Calculated properties

| compound | system | theory | remark | C_Q(¹¹⁵In) [MHz] | EFG tensor asymmetry |
|---|---|---|---|---|---|
| amorphous InGaZnO4 of low density (5.53 g/cm³) | In atom (with a share of the trapped electrons; neighbours O at 2.17, 2.20, 2.25, 2.31 and 2.39 Å; nearest metal In at 3.14 Å; 1.89 Å from the defect) at an O vacancy (charge 0; the missing O was bonded to 2 In and 1 Zn; nearest metals In at 1.6 Å, In at 1.9 Å, Zn at 3.4 Å, Zn at 3.4 Å and Zn at 3.5 Å) | LAK on r²SCAN geometries | such values missed their lab check, which had only other elements; a learned potential made the glass | -117 | 0.74 |